{"compound": "ScV2Ga4", "space_group": "I4/mmm", "system": "(101) surface, 4.0 Å film", "method": "WC", "near-Fermi-level density of states (DOS, window half-width ≈ 0.2 eV) [states/eV per atom]": 0.984}
{"compound": "Mg3Rh2Cu", "space_group": "P4/mmm", "system": "(101) surface, 11.9 Å film", "method": "TASK", "near-Fermi-level density of states (DOS, window half-width ≈ 0.2 eV) [states/eV per atom]": 0.351}
{"compound": "intermetallic NiCu2Al", "space_group": "R3m", "method": "r2SCAN", "near-Fermi-level density of states (DOS, window half-width ≈ 0.2 eV) [states/eV per atom]": 0.421, "mean magnitude of the group velocity on the Fermi surface [10⁵ m/s]": 5.608}
{"compound": "intermetallic NbPd8", "space_group": "I4/mmm", "method": "r2SCAN+D3(BJ)-ATM", "near-Fermi-level density of states (DOS, window half-width ≈ 0.2 eV) [states/eV per atom]": 0.714}
{"compound": "barium copper aluminum silicide BaCuAlSi2", "space_group": "I-4m2", "system": "(100) facet, t_film = 4.3 Å", "method": "r2SCAN", "near-Fermi-level density of states (DOS, window half-width ≈ 0.2 eV) [states/eV per atom]": 0.470}
{"compound": "Sc3HfCu2", "space_group": "P4mm", "system": "(110) surface, 6.7 Å film", "method": "PBEsol", "near-Fermi-level density of states (DOS, window half-width ≈ 0.2 eV) [states/eV per atom]": 1.381, "largest on-site spin moment [μB]": 0.000}
{"compound": "intermetallic Ba2LaAg6", "space_group": "P6/mmm", "method": "r2SCAN", "near-Fermi-level density of states (DOS, window half-width ≈ 0.2 eV) [states/eV per atom]": 0.583}
{"compound": "intermetallic Ti3Fe4Ga (110) surface", "space_group": "P4/mmm", "system": "t_film = 6.2 Å", "method": "PBEsol", "near-Fermi-level density of states (DOS, window half-width ≈ 0.2 eV) [states/eV per atom]": 1.067, "spin polarization P close to the Fermi level [%]": -58.60, "largest on-site spin moment [μB]": 1.507}
{"compound": "titanium vanadium sulfide TiVS3", "space_group": "P21/m", "system": "(010) facet, t_film = 9.7 Å", "method": "HSE06", "near-Fermi-level density of states (DOS, window half-width ≈ 0.2 eV) [states/eV per atom]": 0.267}
{"compound": "tantalum aluminum germanide Ta4AlGe", "space_group": "I422", "method": "SOGGA", "near-Fermi-level density of states (DOS, window half-width ≈ 0.2 eV) [states/eV per atom]": 0.605}
{"compound": "intermetallic Rh2Au3Zn4 (10-10) surface", "space_group": "P-3m1", "system": "t_film = 11.1 Å", "method": "HSE06", "near-Fermi-level density of states (DOS, window half-width ≈ 0.2 eV) [states/eV per atom]": 0.284}
{"compound": "Cu2GeTe3", "space_group": "Imm2", "method": "GAM", "near-Fermi-level density of states (DOS, window half-width ≈ 0.2 eV) [states/eV per atom]": 0.163}
{"compound": "intermetallic LaPd2Sn2 (010) surface", "space_group": "C2/m", "system": "t_film = 3.4 Å", "method": "r2SCAN", "near-Fermi-level density of states (DOS, window half-width ≈ 0.2 eV) [states/eV per atom]": 0.997}
{"compound": "intermetallic MoRh3Al2 (110) surface", "space_group": "P4/mmm", "system": "t_film = 6.1 Å", "method": "r2SCAN+rVV10", "near-Fermi-level density of states (DOS, window half-width ≈ 0.2 eV) [states/eV per atom]": 0.658}
{"compound": "intermetallic Sr4Mg3", "system": "(110)-oriented slab, t ≈ 9 Å, outermost Mg atoms replaced with Ca", "method": "LDA", "near-Fermi-level density of states (DOS, window half-width ≈ 0.2 eV) [states/eV per atom]": 1.064}
{"compound": "titanium rhodium carbide Ti2RhC", "space_group": "R-3m", "system": "(11-20) facet, t_film = 8.9 Å", "method": "AM05", "near-Fermi-level density of states (DOS, window half-width ≈ 0.2 eV) [states/eV per atom]": 0.737}
{"compound": "Y2PdAuAl4", "space_group": "Amm2", "system": "(010) surface, 4.3 Å film", "method": "PBEsol", "near-Fermi-level density of states (DOS, window half-width ≈ 0.2 eV) [states/eV per atom]": 0.750}
{"compound": "half-Heusler NiTiSb (110) surface", "system": "t_film = 8.3 Å", "method": "r2SCAN", "near-Fermi-level density of states (DOS, window half-width ≈ 0.2 eV) [states/eV per atom]": 0.553}
{"compound": "intermetallic Nb8Co (100) surface", "space_group": "I4/mmm", "system": "t_film = 9.6 Å", "method": "HSE06", "near-Fermi-level density of states (DOS, window half-width ≈ 0.2 eV) [states/eV per atom]": 0.682, "spin polarization P close to the Fermi level [%]": 1.13, "largest on-site spin moment [μB]": 1.899}
{"compound": "intermetallic Nb5Cr4Fe (110) surface", "space_group": "P4/mmm", "system": "t_film = 4.3 Å", "method": "HSE06", "near-Fermi-level density of states (DOS, window half-width ≈ 0.2 eV) [states/eV per atom]": 0.522, "spin polarization P close to the Fermi level [%]": 17.56, "largest on-site spin moment [μB]": 3.092}
{"compound": "BaPt2In", "space_group": "P63/mmc", "system": "(11-20) surface, 11.6 Å film", "method": "PBEsol", "remark": "doubtful", "near-Fermi-level density of states (DOS, window half-width ≈ 0.2 eV) [states/eV per atom]": 0.536}
{"compound": "TaSiP (100) surface", "space_group": "P4/nmm", "system": "t_film = 8.5 Å", "method": "HISS", "near-Fermi-level density of states (DOS, window half-width ≈ 0.2 eV) [states/eV per atom]": 0.306}
{"compound": "BaMnCoP2", "system": "(100) film, about 8 Å thick, with Ni for the outermost Mn", "method": "r2SCAN", "remark": "doubtful", "near-Fermi-level density of states (DOS, window half-width ≈ 0.2 eV) [states/eV per atom]": 0.404, "spin polarization P close to the Fermi level [%]": -20.72, "largest on-site spin moment [μB]": 2.902}
{"compound": "intermetallic MnAgZn", "space_group": "P4/nmm", "method": "LDA", "near-Fermi-level density of states (DOS, window half-width ≈ 0.2 eV) [states/eV per atom]": 0.548}
{"compound": "intermetallic Ag5Cu3 (100) surface", "space_group": "I4mm", "system": "t_film = 7.9 Å", "method": "r2SCAN+SOC", "remark": "doubtful", "near-Fermi-level density of states (DOS, window half-width ≈ 0.2 eV) [states/eV per atom]": 0.354}
{"compound": "AlZr4C2Sb (11-20) surface", "space_group": "P-6m2", "system": "t_film = 8.3 Å", "method": "HSE06", "near-Fermi-level density of states (DOS, window half-width ≈ 0.2 eV) [states/eV per atom]": 0.375}
{"compound": "intermetallic MnFe4Ni5", "space_group": "P4/m", "method": "HSE06", "near-Fermi-level density of states (DOS, window half-width ≈ 0.2 eV) [states/eV per atom]": 0.368, "spin polarization P close to the Fermi level [%]": -49.64, "largest on-site spin moment [μB]": 3.919}
{"compound": "intermetallic BaCuBi", "space_group": "I41md", "method": "PBEsol", "near-Fermi-level density of states (DOS, window half-width ≈ 0.2 eV) [states/eV per atom]": 0.124}
{"compound": "intermetallic FePt2 (11-20) surface", "space_group": "P63/mmc", "system": "t_film = 8.6 Å", "method": "PBEsol", "near-Fermi-level density of states (DOS, window half-width ≈ 0.2 eV) [states/eV per atom]": 0.923, "largest on-site spin moment [μB]": 3.251}
{"compound": "Sc2PtPd", "space_group": "Fm-3m", "method": "HSE06", "near-Fermi-level density of states (DOS, window half-width ≈ 0.2 eV) [states/eV per atom]": 0.489, "mean magnitude of the group velocity on the Fermi surface [10⁵ m/s]": 7.514}
{"compound": "PdPtTe3Se", "space_group": "P3m1", "method": "PBEsol", "near-Fermi-level density of states (DOS, window half-width ≈ 0.2 eV) [states/eV per atom]": 0.503}
{"compound": "intermetallic Cu7Al (11-20) surface", "space_group": "R-3m", "system": "t_film = 5.2 Å", "method": "r2SCAN", "remark": "doubtful: the k-mesh, or the interpolation on it, may be too coarse", "near-Fermi-level density of states (DOS, window half-width ≈ 0.2 eV) [states/eV per atom]": 0.331}